Simulation summary

r2SCAN+rVV10 predicts that wurtzite-type Al₀.₆₇Sc₀.₃₃N with lanthanum substituted on 8.33% of the cation sites ((0001) film, εxx = εyy = +1%, single SQS cell (Al₂₈Sc₁₆La₄N₄₈)) (remark: the same calculation in HSE06 missed its lab check) has a theoretical bandgap (counting any defect levels) of 2.93 eV. RPBE//r2SCAN+rVV10 gives the reaction Al* + 3 F* + Al(CH3)3(g) → Al vacancy + AlF2(CH3)(g) + AlF(CH3)2(g) at a top Al atom (originally bonded to 5 F) on α-AlF3(01-12) at its fivefold site (1.92 nm² cell) (remark: r2SCAN+rVV10 missed its lab check on which materials etch) a ΔE_rxn per atom removed (overall reaction) of 2.81 eV. ωB97X-D3(BJ) gives gaseous GeMe2(NMe2)⁺ (singlet, cation of: (dimethylamido)dimethylgermanium) a Hirshfeld atomic charge of Ge of 0.66 e, a stockholder (Hirshfeld) charge on each methyl ligand of 0.09 e and a Hirshfeld charge on the NMe2 ligand of 0.17 e. binary-encounter-Bethe (BEB) theory on Hartree-Fock orbitals with an ωB97M-V threshold predicts that gaseous i-C4H10 (name: isobutane) (remark: not checked against measurements) has a total electron-impact ionization cross section Q_ion(12 eV) of 0.0639 Å², a total electron-impact ionization cross section Q_ion(15 eV) of 0.877 Å², a total electron-impact ionization cross section Q_ion(20 eV) of 3.35 Å², a total electron-impact ionization cross section Q_ion(30 eV) of 7.14 Å², a total electron-impact ionization cross section Q_ion(50 eV) of 10.4 Å² and a total electron-impact ionization cross section Q_ion(70 eV) of 11.1 Å². HSE06 gives wz-Zn₀.₆₇Mg₀.₃₃O with Hf and compensating vacancies on 2.08% and 2.08% of the cation lattice sites, respectively (σ = 0, single SQS configuration, Zn₃₀Mg₁₆HfO₄₈) (remark: not checked against measurements) a longitudinal acoustic velocity along c (open circuit) of 6.24 km/s. r2SCAN+rVV10 gives SiMe2(NMe2)2 adsorbed on hydroxylated anatase TiO2(001), with 4.7 terminal OH per nm² (adsorbed without dissociation, 0.78/nm²) (remark: the real surface's reconstruction is left out; at best metastable, as a reacted form is lower in r2SCAN+rVV10) a sum of the net atomic Bader charges over the adsorbate of 0.15 e and an adsorption-induced change in vacuum level, ΔE_vac of -0.78 eV. HSE06 predicts that a Si dangling bond (backed by three N) with added H near the interface of SiO2 on Si3N4 (model 2) (depth in a-Si₃N₄ = 2.3 Å, relative to interface 1) (remark: one site in one model; a lower structure may be missing; not checked against measurements) has a passivation reaction energy at the midgap Fermi level of amorphous Si₃N₄, chemical potential set by H₂ molecules (negative if exothermic) of -1.78 eV. r2SCAN+rVV10//rev-vdW-DF2 gives adsorbed SiBr₃I on the Si termination of C49-TiSi₂(021) (indexed with a < c < b) (remark: the same calculation in rev-vdW-DF2 missed its lab check on binding energies) a harmonic-oscillator adsorption free energy at 10 Pa, 200 °C of 0.82 eV, a harmonic-oscillator adsorption free energy at 10 Pa, 300 °C of 1.07 eV and a harmonic-oscillator adsorption free energy at 10 Pa, 400 °C of 1.33 eV. rev-vdW-DF2//r2SCAN+rVV10 gives the etch step *MoO2 + *Cl → MoO2Cl(g) (the Mo is an adatom, and takes Cl from the terrace) on Mo(110) with 0.9 Cl per nm² on its terrace (1.12 nm² cell) (remark: not checked against measurements) an energy of reaction to the adsorbed products, desorption energy not included of 0.75 eV and a reaction energy to the adsorbed product in its lowest form found of 0.54 eV. r2SCAN gives L21 CuRh₂Sn (remark: not checked against measurements) a closed hole pocket share of the Fermi surface area of 100 %. a collision-limit estimate on CCSD(T)//PBE0-D3(BJ) predicts that the gas-phase reaction MoCl4(OH) → MoCl4 + OH (remark: not checked against measurements) has an upper bound on log10(k∞/s⁻¹) at 200 °C of -9.8, an upper bound on log10(k∞/s⁻¹) at 300 °C of -5.1 and an upper bound on log10(k∞/s⁻¹) at 400 °C of -1.9. ωB97M-V//ωB97X-D3(BJ) gives ion-pair production in the gas phase (e + OsO₂Cl₂ → OsO₂Cl⁺ + Cl⁻ + e) (remark: not checked against measurements) a thermodynamic threshold energy at 0 K of 8.86 eV. CCSD(T)//ωB97X-D3(BJ) predicts that gaseous PH2(OSiMe3) (name: (trimethylsiloxy)phosphine) (remark: not checked against measurements; the ion is at best metastable) has an AEA of -0.49 eV and an anion vertical electron detachment energy (VEDE) of 1.94 eV. r2SCAN+rVV10 predicts that iPrOH adsorbed on amorphous SiO2 with 4.1 OH per nm² (coverage 0.69 per nm², intact) (remark: one small patch, and a learned potential made the glass; the surface is metastable, as it has a lower form) has a sum of the net atomic Bader charges over the adsorbate of 0.05 e and an adsorption-induced change in vacuum level, ΔE_vac of -0.15 eV. r2SCAN+rVV10 gives a free-standing fluorite (Fm-3m) CeO₂(110) slab with 8 cation layers (O → 2 F substitution, 1 per 42 Å² on each side) (remark: not checked against measurements; the k-mesh can miss a band edge) an IP (average of both sides) of 7.71 eV, a mean electron affinity of the two faces of 5.64 eV and a theoretical bandgap (counting any surface states) of 2.07 eV. transition-state theory with Eckart tunneling on CCSD(T)//ωB97X-D3(BJ) predicts that the gas-phase silylation MoO2Br2 + SiHCl3 → MoO2(SiCl3)Br + HBr (remark: not checked against measurements; its basis overbinds saddles with such heavy atoms, so the barrier is probably too low) has a log10 of the high-pressure-limit rate constant (cm³ molecule⁻¹ s⁻¹) at 100 °C of -38.4, a log10 of the high-pressure-limit rate constant (cm³ molecule⁻¹ s⁻¹) at 200 °C of -33.3, a log10 of the high-pressure-limit rate constant (cm³ molecule⁻¹ s⁻¹) at 300 °C of -30.0 and a log10 of the high-pressure-limit rate constant (cm³ molecule⁻¹ s⁻¹) at 400 °C of -27.6. B2GP-PLYP-D3(BJ)//ωB97X-D3(BJ) gives the gas-phase dissociative electron attachment e⁻ + SiMeI → SiI + CH3⁻ (remark: not checked against measurements) a thermodynamic threshold energy at 0 K of 2.99 eV. CCSD(T)//ωB97X-D3(BJ) gives the gas-phase ion-pair formation e⁻ + NEtMe2 → NMe2⁻ + C2H5⁺ + e⁻ (parent molecule: ethyldimethylamine) (remark: not checked against measurements) a thermodynamic threshold energy at 0 K of 10.89 eV. PBE0-D3(BJ)//ωB97X-D3(BJ) predicts that ion-pair production in the gas phase (e + HfHCl₃ → HfCl₃⁺ + H⁻ + e) (remark: not checked against measurements) has a thermodynamic threshold energy at 0 K of 10.30 eV. PBE0-D3(BJ)//ωB97X-D3(BJ) predicts that the gas-phase protolysis NiCp2 + HCl → NiCpCl + CpH (remark: the same calculation in ωB97M-V missed its lab check on activation energies; part of the path wasn't followed, so the barrier may be higher) has a Δ‡H at 298 K (triplet PES, referenced to separated reactants) of 34.4 kJ/mol. harmonic transition-state theory on rev-vdW-DF2 gives the reaction Cu(C₂H₅)* + H* → Cu* + C₂H₆* on Cu(111) (remark: this method missed its lab check on barriers; the saddle is only one stage's, and another may be higher; DFT didn't follow the whole path) a 200 °C forward rate constant per site at unit coverages, log10(k/s⁻¹) of 5.7, a 300 °C forward rate constant per site at unit coverages, log10(k/s⁻¹) of 7.0, a 400 °C forward rate constant per site at unit coverages, log10(k/s⁻¹) of 7.9 and a base-10 logarithm of the per-site reverse rate constant in s⁻¹ at 300 °C and unit coverages of 1.7. r2SCAN gives an O atom (bonded to 2 In, 1 Ga and 1 Zn; 3.93 Å from the defect) at interstitial H (charge -1; as a hydroxyl; nearest metals Ga at 2.4 Å, Ga at 2.5 Å, Zn at 2.8 Å, Ga at 2.9 Å and Ga at 3.1 Å) in InGaZnO₄ (amorphous) (remark: such values missed their lab check; a learned potential made the glass; metals trap two of the electrons, and in HSE06 such forms are almost never as stable as charge +1) a C_Q(¹⁷O) of -1.91 MHz and a quadrupolar asymmetry parameter ηQ of 0.83. PBEsol on HSE06 geometries gives Nᵢ in OZn (charge +2, spin 1/2, about Cs symmetry, nucleus: Zn with 4 O at 1.93 to 2.15 Å, 2.88 Å from the atom with the most spin, mean of 2 alike) (remark: this charge is never the stable one; the isotropic part lacks core polarization) an isotropic hyperfine coupling constant of ⁶⁷Zn of 11.1 MHz and a Zn-67 anisotropic HFCC A_dip (A∥ = A_iso + 2A_dip) of 1.37 MHz. HSE06 on r2SCAN geometries gives the intrinsic-type stacking fault on the (111) plane of cubic TeZn in No. 216 (p-type, carrier concentration 2×10²⁰ cm⁻³) (remark: not checked against measurements) a fault energy per unit area of 17.0 mJ/m².